DFT results

indium aluminum phosphide (In$_6$AlP$_7$) (R3m), neutral missing P atom (site 5 of 7), 42-site supercell; r²SCAN (remark: doubtful: the moment doesn't fit the electron count, so bands are partly filled on this k-mesh); computed highest occupied to lowest unoccupied eigenvalue gap 0.000 eV
tetragonal STO, Te incorporated on the Ti sublattice, 1 out of 8; DSH; computed highest occupied to lowest unoccupied eigenvalue gap 1.789 eV
Tl$_2$SiSe$_3$ (P$\bar{1}$), neutral Se-on-Tl antisite defect (8-fold site), 36-site supercell; PBEsol; computed highest occupied to lowest unoccupied eigenvalue gap 0.000 eV
ordered Sn$_{0.2}$Ge$_{0.2}$Si$_{0.6}$ (R$\bar{3}$m), Mg incorporated on the Sn sublattice, 1 out of 6; optPBE-vdW; computed highest occupied to lowest unoccupied eigenvalue gap 0.000 eV
thortveitite-type yttrium pyrosilicate, Ru incorporated on the Si sublattice, dopant: Ru, 25%; TPSS; computed highest occupied to lowest unoccupied eigenvalue gap 1.190 eV
CrHfCN (Cm); r²SCAN+rVV10; computed highest occupied to lowest unoccupied eigenvalue gap 0.000 eV
In$_2$Ga$_4$P$_5$Sb (Cm), neutral missing Ga atom (site 2 of 4), 36-site supercell; HSE06; computed highest occupied to lowest unoccupied eigenvalue gap 0.000 eV
ordered Hg$_{0.5}$Zn$_{0.5}$O (I$\bar{4}$2d), Ag incorporated on the Hg sublattice, 1 out of 8; BEEF-vdW; computed highest occupied to lowest unoccupied eigenvalue gap 0.000 eV
InAl4P3Sb2 (R3m), Sn substituting for In, 1 in 4; optB88-vdW; computed highest occupied to lowest unoccupied eigenvalue gap 0.000 eV
BaH$_2$SiP$_4$O$_{14}$ (P$\bar{1}$), Ge incorporated on the P sublattice (site 2 of 2), 1 out of 8; DD-r²SCANH; computed highest occupied to lowest unoccupied eigenvalue gap 5.443 eV; net spin magnetisation per cell 1 μB; maximum local spin moment 0.829 μB
magnesium lead tin sulfide (MgPbSnS$_3$) (P3m1), Ge incorporated on the Sn sublattice, 1 out of 4; PBEsol; computed highest occupied to lowest unoccupied eigenvalue gap 0.169 eV
2H-gallium(II) sulfide, Pb incorporated on the S sublattice, 1 out of 16; LDA (remark: doubtful: the moment doesn't fit the electron count, so bands are partly filled on this k-mesh); computed highest occupied to lowest unoccupied eigenvalue gap 0.000 eV
cadmium diarsenide (I4$_1$22), Ru incorporated on the Cd sublattice, 1 out of 8; PBEsol+SOC; computed highest occupied to lowest unoccupied eigenvalue gap 0.000 eV
Sc4CSn2 (I4/mmm); LDA; computed highest occupied to lowest unoccupied eigenvalue gap 0.000 eV
beta-lithium hexafluorovanadate(III), neutral missing F atom (site 1 of 9), 60-site supercell; HSE06; computed highest occupied to lowest unoccupied eigenvalue gap 0.058 eV; net spin magnetisation per cell 13 μB; maximum local spin moment 2.239 μB
Sb$_4$Te$_3$ (R$\bar{3}$m), S incorporated on the Te sublattice (3-fold site), 1 out of 12; LDA; computed highest occupied to lowest unoccupied eigenvalue gap 0.043 eV